First-principles data

When monoclinic SiGe (space group Pm, monoclinic) is calculated with PBEsol, the mean distance from the Si site to its 4 nearest neighbours is 2.390 Å.